DFT results

With LDA+SOC, we obtain for orthorhombic Ru₄Al₃Sn (space group Pmmm) (remark: doubtful: it includes the strain energy of another functional's geometry) a formation energy of -0.5 eV per atom.